Calculated properties

r2SCAN-L run on Sr2Ni4Mg3Zn3 (Cmmm) (remark: doubtful: the cell and its end members may not have kept one structure) finished: energy of mixing ΔE_mix (reference states: SrNi₂Zn₃ and SrNi₂Mg₃, both in space group P6/mmm) = 7.848 meV per atom
optB88-vdW run on double perovskite La₂CoPtO₆ finished: calculated E_LUMO − E_HOMO = 0.102 eV